## amorphous InGaZnO4 generated with a cooling rate of 270 K/ps, O atom (bonded to 1 In and 3 Zn; 2.96 Å from the defect) at an O vacancy (charge 0; the missing O was bonded to 1 In, 1 Ga and 2 Zn; nearest metals Zn at 1.8 Å, Ga at 1.9 Å, In at 2.0 Å, Zn at 2.5 Å and Zn at 3.7 Å)
HSE06 on r²SCAN geometries results
remark: such values missed their lab check; a learned potential made the glass; the sign means little, as η is near 1
¹⁷O quadrupolar coupling constant C_Q: -1.30 MHz

## amorphous In-Ga-Zn oxide (In:Ga:Zn = 3:1:2), O atom (bonded to 1 In, 1 Ga and 2 Zn at 1.85 to 2.39 Å), defect-free, quenched sample 3
r²SCAN with semicore states results
remark: such values missed their lab check; a learned potential made the glass
¹⁷O quadrupolar coupling constant C_Q: -3.82 MHz

## non-crystalline Ga-Zn oxide of metal composition Ga:Zn = 1:1, O atom (bonded to 2 Ga and 1 Zn; 2.96 Å from the defect) (the lower in coupling of 2 such) at an O vacancy holding one H (charge +1; as H on metal; the missing O was bonded to 1 Ga and 3 Zn; nearest metals Zn at 1.7 Å, Zn at 1.8 Å, Zn at 2.6 Å, Ga at 3.2 Å and Ga at 3.2 Å)
LAK on r²SCAN geometries results
remark: such values missed their lab check; a learned potential made the glass; includes a lasting rearrangement of the glass; the sign means little, as η is near 1
¹⁷O quadrupolar coupling constant C_Q: -4.93 MHz

## amorphous In-Ga-Zn oxide (In:Ga:Zn = 2:1:1), O atom (bonded to 3 In; 3.09 Å from the defect) at interstitial H (charge -1; as a hydroxyl; nearest metals In at 2.8 Å, In at 2.8 Å, In at 2.9 Å, In at 3.0 Å and In at 3.1 Å)
r2SCAN results
remark: such values missed their lab check; a learned potential made the glass; it may ionize in a larger cell; metals trap two of the electrons, and in HSE06 such forms are almost never as stable as charge +1; includes a lasting rearrangement of the glass
¹⁷O quadrupolar coupling constant C_Q: 3.98 MHz
quadrupolar asymmetry parameter ηQ: 0.36

## amorphous mixed oxide of indium, gallium and zinc in the atomic proportions 4:2:3, O atom (bonded to 3 In and 1 Zn at 2.10 to 2.17 Å), quenched sample no. 3, free of defects
HSE06 on r²SCAN geometries results
remark: such values missed their lab check; a learned potential made the glass
¹⁷O quadrupolar coupling constant C_Q: 2.94 MHz

## amorphous mixed oxide of indium, gallium and zinc in the atomic proportions 1:1:2, O atom (bonded to 2 In and 2 Zn; 3.36 Å from the defect) at an O vacancy holding one H (charge -1; as H on metal; the missing O was bonded to 1 Ga and 2 Zn; nearest metals Ga at 1.8 Å, Zn at 2.0 Å, Zn at 2.6 Å, Zn at 3.2 Å and Zn at 3.7 Å)
r2SCAN results
remark: such values missed their lab check; a learned potential made the glass; it may ionize in a larger cell; metals trap two of the electrons, and in HSE06 such forms are almost never as stable as charge +1; includes a lasting rearrangement of the glass
¹⁷O quadrupolar coupling constant C_Q: 2.46 MHz
quadrupolar asymmetry parameter ηQ: 0.11

## amorphous mixed oxide of indium, gallium and zinc in the atomic proportions 1:1:4, O atom (bonded to 2 Ga and 1 Zn; 2.90 Å from the defect) at an O vacancy (charge 0; the missing O was bonded to 2 Ga and 1 Zn; nearest metals Ga at 1.4 Å, Ga at 1.6 Å, Zn at 1.7 Å, Ga at 3.1 Å and Ga at 3.5 Å)
HSE06 on r²SCAN geometries results
remark: such values missed their lab check; a learned potential made the glass
¹⁷O quadrupolar coupling constant C_Q: 4.52 MHz

## amorphous In-Ga-Zn oxide (In:Ga:Zn = 1:3:2), O atom (bonded to 3 Ga at 1.87 to 1.90 Å), defect-free, quenched sample 7
HSE06 on r²SCAN geometries results
remark: such values missed their lab check; a learned potential made the glass
¹⁷O quadrupolar coupling constant C_Q: 6.47 MHz

## amorphous mixed oxide of indium, gallium and zinc in the atomic proportions 2:1:2, O atom (bonded to 4 In at 2.12 to 2.17 Å), quenched sample no. 3, free of defects
LAK on r²SCAN geometries results
remark: such values missed their lab check; a learned potential made the glass
¹⁷O quadrupolar coupling constant C_Q: 1.05 MHz

## amorphous Ga2O3, O atom (bonded to 3 Ga at 1.83 to 1.93 Å) (the higher in coupling of 2 such), defect-free, quenched sample 2
HSE06 on r²SCAN geometries results
remark: such values missed their lab check; a learned potential made the glass
¹⁷O quadrupolar coupling constant C_Q: 6.64 MHz

## amorphous In-Ga-Zn oxide (In:Ga:Zn = 5:1:6), O atom (bonded to 1 In and 3 Zn; 3.09 Å from the defect) at an O vacancy (charge +2; the missing O was bonded to 1 In and 3 Zn; nearest metals Zn at 1.8 Å, Zn at 2.4 Å, Zn at 2.5 Å, Zn at 2.9 Å and In at 3.2 Å)
r2SCAN results
remark: such values missed their lab check; a learned potential made the glass
¹⁷O quadrupolar coupling constant C_Q: -2.86 MHz
quadrupolar asymmetry parameter ηQ: 0.86

## amorphous mixed oxide of indium, gallium and zinc in the atomic proportions 2:1:3, O atom (of a hydroxyl; neighbours In at 2.12 Å (which has 5 O), Zn at 2.24 Å (5 O), In at 2.28 Å (6 O); H at 1.009 Å; 1.01 Å from the defect) at interstitial H (charge +1; as a hydroxyl; nearest metals Zn at 2.5 Å, In at 2.7 Å, In at 2.7 Å, In at 2.7 Å and Zn at 2.9 Å)
LAK on r²SCAN geometries results
remark: such values missed their lab check; a learned potential made the glass; includes a lasting rearrangement of the glass; the sign means little, as η is near 1
¹⁷O quadrupolar coupling constant C_Q: -4.61 MHz
quadrupolar asymmetry parameter ηQ: 0.73